DFT results

perovskite BaTiO3 with 1 La for Ba and 1 Al for Ti in 8 formula units, one quasi-random cell, stress-free, space group R3m, pseudocubic axes a ≤ b ≤ c; PBEsol on r2SCAN+rVV10 geometries (remark: not checked against measurements); mean Born effective charge Z*aa of Ti: 6.43 e; mean Born charge of titanium in the b direction: 6.43 e; mean Born effective charge Z*cc of Ti: 6.43 e; mean Born effective charge Z*aa of Al: 4.04 e; mean Born charge of aluminum in the b direction: 4.04 e; mean Born effective charge Z*cc of Al: 4.04 e
polar orthorhombic (Pca21) HfO2 with La on 12.5% of the cation sites and compensating vacancies on 3.12% of the O sites, (001) film at +2% biaxial strain, one quasi-random Hf28La4O62 cell, single domain, axis 1 the long one and 3 along the polarization as counted from fluorite; PBEsol (remark: not checked against measurements; the polar phase is strongly distorted); d33,f (clamped film, out-of-plane): -4.29 pm/V
Ta at the Σ3 (111)[1-10] symmetric tilt grain boundary in bcc W, substituting for W 2.0 Å from the boundary plane, one solute atom per 0.70 nm²; r²SCAN (remark: this method missed its lab check); energy of the segregated solute minus that of the solute on a substitutional site in bulk W: -0.01 eV
TaAs (tantalum arsenide) (I4_1md), freestanding 1.86-nm-diameter nanowire oriented along the [100] direction, 54 atoms per unit cell, composition Ta27As27; r²SCAN (remark: this method missed its lab check on elements' work functions; partly reconstructed from the ideal cut; magnetic here, unlike the bulk, perhaps spuriously); WF: 4.23 eV